Calculated properties

EtCOOH adsorbed on bare NiSi(010), in the setting Pnma, whose b is the shortest axis, coverage 0.89 per nm², intact
functional: r²SCAN+rVV10
remark: the thin slab distorts; the surface is metastable, as it has a lower form; at best metastable, as a reacted form is lower in r2SCAN+rVV10; a bond of the surface opens
shortest bond length between an O atom of the adsorbate and an Ni atom of the surface: 2.08 angstrom
shortest bond length between an C atom of the adsorbate and an Si atom of the surface: 2.01 angstrom
shortest bond length between an O atom of the adsorbate and an Si atom of the surface: 1.70 angstrom
largest change in C–O bond distance upon adsorption: 0.190 angstrom
largest change in C-C bond length on adsorption: 0.014 angstrom

O₂ on Ni(111)
functional: rev-vdW-DF2
closest O(ads)–Ni(surf) contact: 1.81 angstrom
r(O–O) within the adsorbate: 1.46 angstrom

COOH on Ni-terminated δ-Ni₂Si(100), axes b < a < c
functional: rev-vdW-DF2
closest O(ads)–Ni(surf) contact: 1.97 angstrom
closest C(ads)–Ni(surf) contact: 1.90 angstrom
length of the longest O-C bond within the adsorbed species: 1.34 angstrom
O–H bond length in the adsorbate: 0.99 angstrom